DFT-r2SCAN gives Rb2Tl3NpO6 in C2/m a r²SCAN bandgap excluding SOC of 0.94 eV. r2SCAN+rVV10 predicts that InBr2Cl in Cm has a mean Bader basin volume V_Bader of In of 14.6 Å^3, a mean Bader basin volume V_Bader of Br of 35.7 Å^3 and a mean Bader basin volume V_Bader of Cl of 31.4 Å^3. r2SCAN+rVV10 predicts that Ca2TeAt2 in P-3m1 has a Vzz(Ca) of -0.008 ×10²¹ V/m², an EFG asymmetry parameter η at the Ca site of 0.03, an unsigned quadrupole coupling constant (QCC) of Ca of 0.0076 MHz, a position of the highest-frequency peak in the calcium NQR spectrum of 0.0016 MHz, a Vzz(Te) of -1.19 ×10²¹ V/m² and an EFG asymmetry parameter η at the Te site of 0.00. r2SCAN+rVV10 gives K3Sr3AlP4 in P63mc a m*_DOS (electrons) of 0.36 m_0, a conduction-band effective DOS at 300 K of 5.5e+18 cm⁻³, a spacing of the two lowest CBs of 0.75 eV, a hole effective mass of 0.95 m_0, a mdh* of 1.5 m_0 and an effective valence band density of states (300 K) of 4.7e+19 cm⁻³. DFT-r2SCAN gives La2Co2Br in P-6m2 a L* of 74, a redness (a*) of -3, a colour coordinate b* of 5 and a CIELAB chroma C* of 6. DFT-r2SCAN gives La8IrAu2C in P-1 a Vzz(C) of 0.91 ×10²¹ V/m² and an EFG asymmetry parameter η at the C site of 0.43. r2SCAN+rVV10 gives CsPaOBr4 in C2/m a computed bandgap of 2.4 eV. DFT-r2SCAN gives Hf4VZn3 in P4/mmm a ħω_p of 1.89 eV, a Fermi-surface rms average of vF of 3.00 ×10⁵ m/s, a resistivity–mean free path product (ρλ) of 46.0 ×10⁻¹⁶ Ω m², a lowest Drude plasma frequency of 1.35 eV, a max. plasma freq. of 2.10 eV and a resistivity scaling figure of merit ρλ for the best axis of 38.7 ×10⁻¹⁶ Ω m².